Computed values

crystal; symmetry; theory; volume [Å^3/atom]
C₂H₁₂F₆N₆Ti; C2/m, monoclinic; r2SCAN+D3(BJ); 9.4